Simulation summary

tantalum chloride TaCl$_{4}$ (P4/mcc, No. 124); r2SCAN (remark: doubtful); N(E) within ~0.4 eV of E$_{F}$: 0.077 states/eV per atom
Ta4WHfC6 (P3m1); PET-OMAD-S (machine-learned potential); E$_{form}$: -0.6 eV per atom
ordered Ge$_{0.25}$Si$_{0.75}$O$_{2}$ (C2, No. 5); optB88-vdW; calculated bandgap: 4.4 eV
Hf$_{4}$Mo$_{2}$BN (P$\bar{3}$m1, No. 164), at a pressure of 16 GPa; PBE; N(E) within ~0.2 eV of E$_{F}$: 0.781 states/eV per atom
mercury gallium telluride HgGa$_{2}$Te$_{4}$ (I$\bar{4}$, No. 82); PET-OMat-S (machine-learned potential); average volume per atom: 34 Å³ per atom
Ni-Ag-Al compound NiAg$_{3}$Al$_{3}$ (Cm, No. 8); PBEsol; calculated bandgap: 0.0 eV
WSTe, sheet; PBE (remark: doubtful); CBM depth below vacuum: 3.8 eV
cadmium chloride CdCl$_{2}$ (R$\bar{3}$m, No. 166), +2% biaxial (0001) strain at constant perpendicular cell length; PBE+D3(BJ) (remark: without LO-TO splitting); highest-frequency Γ mode without LO–TO splitting: 213 cm^-1